Within HSE06, the (100) surface of TiSiO4 in P-421m (8.7 Å film) is found to have a surface formation energy of 0.76 J/m2.
The (10-10) surface of Sc6Sn2Si in P-62m (19.9 Å film) was studied in PET-OMAD-S (machine-learned potential), where its surface formation energy equals 1.30 J/m2.
Within MACE-MPA-0 (machine-learned potential), the (110) surface plane of Hf5Ru4Ni in #123 (film thickness 6.8 Å) is found to have a surface formation energy of 1.97 J/m2.
The (100) surface of Mg2C3 in Pnnm (15.8 Å film) was studied in HSE06, where its surface formation energy equals 1.44 J/m2.
The (110) surface plane of Ti3NSe in #63 (film thickness 6.1 Å) was studied in SevenNet-0 (machine-learned potential), where its surface formation energy equals 1.49 J/m2.
The (11-20) surface plane of ordered Mg0.5Zn0.5S in #156 (film thickness 9.7 Å) was studied in PBEsol+D3 (remark: doubtful: it includes the strain energy of another functional's geometry), where its surface formation energy equals 0.68 J/m2.
The (10-10) surface of ScZrIn in P63/mmc (8.6 Å film) was studied in r²SCAN, where its surface formation energy equals 1.45 J/m2.
The (010) surface of Rb2AgNbS4 in Fddd (13.5 Å film) was studied in PET-MAD-S 1.6 (machine-learned potential), where its surface formation energy equals 0.25 J/m2.
Within HSE06, the (100) surface plane of AuCuZn2 in #59 (film thickness 4.4 Å) (remark: doubtful: it includes the strain energy of another functional's geometry) is found to have a surface formation energy of 0.84 J/m2.
Within r2SCAN+SOC, the (110) surface of Y2ZnIn in P4/mmm (10.1 Å film) is found to have a surface formation energy of 1.09 J/m2.
The (010) surface of MgSnO2 in Ama2 (9.3 Å film) was studied in r²SCAN, where its surface formation energy equals 0.89 J/m2.
The (010) surface of AlNbO4 in C2/c (15.1 Å film) was studied in PBEsol, where its surface formation energy equals 1.74 J/m2.
Within r²SCAN, the (110) surface plane of Ti4MoIr5 in #123 (film thickness 8.1 Å) is found to have a surface formation energy of 2.55 J/m2.
The (10-10) surface plane of lithium indium selenide in #166 (film thickness 6.7 Å) was studied in r²SCAN (remark: doubtful: it includes the strain energy of another functional's geometry), where its surface formation energy equals 0.45 J/m2.
Within LDA, the (010) surface of Y4CuIn in P21/m (7.0 Å film) (remark: doubtful: it includes the strain energy of another functional's geometry) is found to have a surface formation energy of 1.33 J/m2.
The (0001) surface plane of cobalt in #191 (film thickness 8.8 Å) was studied in LDA, where its surface formation energy equals 3.39 J/m2. As measured, Co (Fm-3m) has a mean surface energy of 1.95 J/m² (solid at melting point).
Within LDA, the (111) surface of Ca2RuH6 in Fm-3m (12.3 Å film) (remark: doubtful: it includes the strain energy of another functional's geometry) is found to have a surface formation energy of 0.72 J/m2.
Within HSE06, the (100) surface plane of Au8Zn2Sn in #12 (film thickness 21.2 Å) (remark: doubtful: it includes the strain energy of another functional's geometry) is found to have a surface formation energy of 0.98 J/m2.
Within HSE06, the (110) surface plane of ZrCo2Al in #225 (film thickness 10.6 Å) (remark: doubtful: it includes the strain energy of another functional's geometry) is found to have a surface formation energy of 2.04 J/m2.
Within PBEsol, the (001) surface of Au2Al in I41/amd (22.8 Å film) (remark: doubtful) is found to have a surface formation energy of 0.66 J/m2.
The (100) surface plane of InAlAsSb in #59 (film thickness 22.5 Å) was studied in GAM (remark: doubtful: it includes the strain energy of another functional's geometry), where its surface formation energy equals 0.18 J/m2.
Within r2SCAN+SOC, the (100) surface plane of BeHgS2 in #31 (film thickness 5.5 Å) (remark: doubtful: it includes the strain energy of another functional's geometry) is found to have a surface formation energy of 0.35 J/m2.
Within optPBE-vdW, the (001) surface of Sr2Pd in Pnma (19.3 Å film) (remark: doubtful: it includes the strain energy of another functional's geometry) is found to have a surface formation energy of 0.51 J/m2.
Within PBEsol, the (100) surface plane of potassium hydrogen sulfide in #63 (film thickness 4.6 Å) is found to have a surface formation energy of 0.18 J/m2.
The (110) surface plane of GaAlNP in #26 (film thickness 9.1 Å) was studied in r2SCAN+D3(BJ)-ATM, where its surface formation energy equals 0.93 J/m2.
The (111) surface plane of cubic cerium dioxide (film thickness 6.2 Å) was studied in r2SCAN+SOC, where its surface formation energy equals 0.86 J/m2. In the lab, CeO2 (Fm-3m) shows a mean surface energy of 0.86 J/m² (surface enthalpy, hydrated surface, averaged over facets, calorimetry on nanoparticles).
Within r²SCAN, the (110) surface of V3Mo in Cmcm (4.9 Å film) is found to have a surface formation energy of 2.96 J/m2.
The (100) surface plane of silver indium sulfide in #33 (film thickness 10.5 Å) was studied in PET-MAD-S 1.6 (machine-learned potential), where its surface formation energy equals 0.41 J/m2.
Within HSE06, the (11-20) surface plane of Sc2AsSe in #166 (film thickness 5.7 Å) (remark: doubtful: it includes the strain energy of another functional's geometry) is found to have a surface formation energy of 1.22 J/m2.
Within WC, the (100) surface of InBiO4 in Cmmm (10.2 Å film) (remark: doubtful: it includes the strain energy of another functional's geometry) is found to have a surface formation energy of 1.31 J/m2.
Within SCAN+rVV10, the (100) surface plane of HfTaSi in #129 (film thickness 7.6 Å) is found to have a surface formation energy of 2.83 J/m2.
Within SOGGA, the (110) surface plane of Sc3Te4 in #12 (film thickness 3.9 Å) (remark: doubtful: it includes the strain energy of another functional's geometry) is found to have a surface formation energy of 0.60 J/m2.